DFT results

Compound, Symmetry, Method, Theoretical maximum bandgap in the neighbourhood of the Fermi energy [eV], Theoretical energy gap between occupied and unoccupied states [eV]
SiCl2, Pnma, DD-r2SCANH, 4.101, 4.101